Calculated properties

NiLaO4 in P-1 by PET-OMat-S (machine-learned potential) → volume 13.2 Å³/atom
scheelite-type WBaO4, -2.25% isotropic strain within the (001) plane by DFT-r2SCAN → volume 16.5 Å³/atom
InBiF6 in R-3 by DFT (LDA) → volume 14.2 Å³/atom
Sn2Pb5Se2Te5 in R3m, 3 GPa by DFT-r2SCAN → volume 30.7 Å³/atom
CuPt4NiCo4 in Cm by MACE-MPA-0 (machine-learned potential) → volume 13.2 Å³/atom
HgCd3S4 in Amm2, -1.5% isotropic strain within the (010) plane by DFT-r2SCAN → volume 26.6 Å³/atom
TaP in P63mc by DFT-PBEsol → volume 18.6 Å³/atom
PbGe3 in I-42d by LAK → volume 29.0 Å³/atom